Simulation summary

Formula & Symmetry & Case & Theory & Result \\
\hline
orthorhombic ZrAuCuSn & Pmmm & - & DFT-PBEsol & min. optical phonon freq. at Γ (imag. as negative) 72.94 cm^-1; electron-phonon mass enhancement parameter λ 0.422; electronic mean free path at T = 300 K 5.877 nm \\
ordered Nb₂CSe₀.₅S₀.₅Te & Cm & (100)-plane biaxial strain: +1.5% & rVV10 & min. optical phonon freq. at Γ (imag. as negative) 87.70 cm^-1 \\
orthorhombic Be$_4$Te$_3$Se & Amm2 & (010) in-plane biaxial strain of +2% & AM05 & min. optical phonon freq. at Γ (imag. as negative) 30.74 cm^-1 \\
triclinic CdLuAlSe$_3$Te & P1 & - & DFT (r2SCAN) & min. optical phonon freq. at Γ (imag. as negative) 45.64 cm^-1; mean clamped-ion dielectric constant 5.672; zero-frequency electronic refractive index (directional average) 2.382 \\